HfTe$_{2}$ [P$\bar{3}$m1] | PBE+D3(BJ) | average volume per atom 28.6 Å^3/atom
AlSc$_{2}$N$_{3}$ [P$\bar{3}$m1] | BLYP | average volume per atom 10.9 Å^3/atom